DFT results

r²SCAN gives TaNb2Si6 [C222] a density of states within about 0.4 eV of the Fermi level of 0.295 states/eV per atom. r²SCAN predicts that TaGe<sub>2</sub> [Pnma, #62] has a density of states within about 0.4 eV of the Fermi level of 0.433 states/eV per atom, a shear modulus (Hill average) of 103.2 GPa, a Young's modulus (Hill average) of 253.0 GPa, a Poisson's ratio (Hill average) of 0.226, a longitudinal speed of sound in a polycrystal of 5.213 km/s and a transverse speed of sound in a polycrystal of 3.103 km/s. GGA-PBEsol predicts that TiW<sub>2</sub>CrN<sub>4</sub> [P3m1, #156] has a density of states within about 0.4 eV of the Fermi level of 0.509 states/eV per atom. LDA predicts that WRuIr<sub>2</sub>O<sub>8</sub> [Cmm2, #35] (+3% uniaxial strain parallel to [100]) has a density of states within about 0.4 eV of the Fermi level of 0.496 states/eV per atom. BEEF-vdW gives Pb<sub>4</sub>Fe<sub>3</sub>O<sub>8</sub>F [P4/mmm, #123] (under 3 GPa pressure) a density of states within about 0.4 eV of the Fermi level of 0.419 states/eV per atom, a spin polarisation near the Fermi level of -64.63 % and a largest spin moment on one atom of 3.618 μB. BEEF-vdW gives Pb<sub>3</sub>Sn<sub>2</sub>HgTe<sub>6</sub> [C2/m, #12] a density of states within about 0.4 eV of the Fermi level of 0.285 states/eV per atom. HSE predicts that Zr3TiSb2As2 [P3m1] (P3m1 order with 20% unlike pairs) has a density of states within about 0.4 eV of the Fermi level of 0.276 states/eV per atom. rSCAN predicts that Pt<sub>5</sub>SSe<sub>4</sub>Te<sub>5</sub> [P3m1, #156] (biaxially strained by -0.5% in the (0001) plane) has a density of states within about 0.4 eV of the Fermi level of 0.347 states/eV per atom. LDA+SOC predicts that Ba<sub>5</sub>Mg<sub>6</sub> [P-6m2, #187] has a density of states within about 0.4 eV of the Fermi level of 1.052 states/eV per atom. GGA-PBEsol gives Ba<sub>4</sub>Rh<sub>2</sub>AgAuN<sub>2</sub> [P4/mmm, #123] (P4/mmm ordering, 100% unlike pairs) a density of states within about 0.4 eV of the Fermi level of 0.407 states/eV per atom and an energy relative to the I4/mmm order of -0.055 meV/atom. revTPSS predicts that SnSTe [F-43m, #216] (fixed ReSTe cell) has a density of states within about 0.4 eV of the Fermi level of 0.315 states/eV per atom. GGA-PBEsol predicts that Sb<sub>5</sub>B<sub>2</sub>P<sub>5</sub>As<sub>2</sub> [Imm2, #44] (fixed In<sub>5</sub>B<sub>2</sub>P<sub>5</sub>As<sub>2</sub> cell) has a density of states within about 0.4 eV of the Fermi level of 0.413 states/eV per atom. GGA-PBEsol predicts that SrCaIr<sub>2</sub>O<sub>6</sub> [C2/m, #12] has a density of states within about 0.4 eV of the Fermi level of 0.487 states/eV per atom, a spin polarisation near the Fermi level of -2.39 % and a largest spin moment on one atom of 0.282 μB. r²SCAN gives Ta8Ru3Zn [P4/mmm] (at 4 GPa) a density of states within about 0.4 eV of the Fermi level of 0.699 states/eV per atom. r²SCAN+SOC gives Ir2Pd2CoNi3Si4 [Fmm2] (+0.75% shear strain between [010] and [100]) a density of states within about 0.4 eV of the Fermi level of 0.492 states/eV per atom. r²SCAN predicts that CuIrAl<sub>10</sub> [Pmmm, #47] (shear strain of +2.25% between the [010] and [001] directions) has a density of states within about 0.4 eV of the Fermi level of 0.310 states/eV per atom, an energy relative to the unstrained cell of 1.098 meV/atom and a shear stress of 0.994 GPa. HSE12 predicts that FeNi<sub>7</sub>B<sub>4</sub> [Cmm2, #35] (shear strain of +3% between the [001] and [010] directions) has a density of states within about 0.4 eV of the Fermi level of 0.202 states/eV per atom, a spin polarisation near the Fermi level of -12.14 % and a largest spin moment on one atom of 3.135 μB. GGA-PBEsol predicts that Ni6Al5Ga [Cmmm] has a density of states within about 0.4 eV of the Fermi level of 0.446 states/eV per atom, a shear modulus (Hill average) of 77.59 GPa, a Young's modulus (Hill average) of 202.7 GPa, a Poisson's ratio (Hill average) of 0.306, a longitudinal speed of sound in a polycrystal of 6.508 km/s and a transverse speed of sound in a polycrystal of 3.438 km/s. SOGGA11 predicts that V11Mo [Immm] has a density of states within about 0.4 eV of the Fermi level of 1.672 states/eV per atom. LDA gives V<sub>2</sub>Sn<sub>3</sub>Se<sub>10</sub> [P-3m1, #164] a density of states within about 0.4 eV of the Fermi level of 0.462 states/eV per atom, a spin polarisation near the Fermi level of 62.97 % and a largest spin moment on one atom of 1.229 μB. r²SCAN+rVV10 gives Ta2WVTe8 [P3m1] (-1.6% biaxial strain in the (0001) plane) (remark: doubtful) a density of states within about 0.4 eV of the Fermi level of 0.462 states/eV per atom and an energy relative to the unstrained cell of 6.437 meV/atom. TM predicts that Ge<sub>5</sub>Si<sub>7</sub>C<sub>4</sub> [Pm, #6] (under 5 GPa pressure) has a density of states within about 0.4 eV of the Fermi level of 0.098 states/eV per atom. rev-vdW-DF2 predicts that Zr<sub>4</sub>S<sub>5</sub>Te<sub>3</sub> [Pm, #6] (fixed Pt<sub>4</sub>S<sub>5</sub>Te<sub>3</sub> cell) (remark: doubtful: a control may not isolate what it is meant to, or may not be quite as described) has a density of states within about 0.4 eV of the Fermi level of 0.326 states/eV per atom. v2-sregTM predicts that Y<sub>4</sub>AsSb<sub>2</sub>Se [P2/m, #10] has a density of states within about 0.4 eV of the Fermi level of 0.266 states/eV per atom.